$\mathrm{Se_{Te}}$ (6-fold site) in Bi2Te3-type indium sesquitelluride [R$\bar{3}$m, #166] (1 in every 21 substituted) was studied in r²SCAN+D3(BJ), where its ΔE$_{sub}$ equals -0.28 eV.
Neutral $\mathrm{V_{Bi}}$ in triclinic BiGaO$_3$ [P$\bar{1}$, #2] (30 atoms/cell) was studied in DD-RSH-CAM (remark: doubtful), where its calculated width of the largest electronic gap close to E$_F$ equals 4.127 eV.
Within HSEsol, orthorhombic perovskite calcium hafnium sulfide (100) (thickness t = 10.4 Å) is found to have an electron affinity (EA) of 4.12 eV.
Within MS-B86bl, triclinic Hf$_2$Zr$_2$C$_3$ (001) [P$\bar{1}$, #2] (thickness t = 16.8 Å) is found to have a WF of 2.89 eV.
pyrite palladium dinitride (001) [Pa$\bar{3}$, #205] (thickness t = 7.3 Å) was studied in r²SCAN (remark: doubtful), where its WF equals 3.93 eV.
A (0001) film of VSn2 (about 7 Å thick, with Pb for the outermost Sn) was studied in HSE12s, where its largest on-site spin moment equals 3.142 μB.
Within DD-RSH-CAM, $\mathrm{C_{O}}$ (site 1 of 2) in orthorhombic perovskite scandium orthoaluminate (8.33% C substitution) (remark: doubtful) is found to have a calculated width of the largest electronic gap close to E$_F$ of 2.976 eV.
A (110) film of Fe4Ir (about 9 Å thick ({310} on the underlying cubic axes), with Ru for the outermost Fe) was studied in PBEsol+DMFT, where its calculated VBM–CBM gap equals 0.00 eV.
Neutral $\mathrm{V_{Ti}}$ (site 3 of 4) in monoclinic ZrNbTi$_6$Si$_8$ [P2/m, #10] (32 atoms/cell) was studied in r²SCAN, where its DOS near E$_F$ (about ±0.4 eV) equals 0.559 states/eV per atom.
Within HSE, tetragonal Cr$_4$Al [I4/m, #87] (remark: doubtful: it includes the strain energy of another functional's geometry) is found to have a formation energy of 0.75 eV per atom.
Within PET-MAD-S 1.6 (machine-learned potential), scheelite LuLF (101) (thickness t = 9.2 Å) (remark: doubtful: the cell's symmetry or starting geometry may have kept it from a lower structure) is found to have a surface energy of 1.14 J m⁻².
Within r²SCAN+SOC, $\mathrm{Pb_{Ir}}$ in L10 VIr (1 in every 16 substituted) is found to have a ΔE$_{sub}$ of 2.20 eV.